Computed values

compound  space group  theory  CIELAB lightness L*  CIELAB a*  CIELAB b*  C*
ScHfRhCu intermetallic  F-43m  DFT-r2SCAN  69  -3  12  13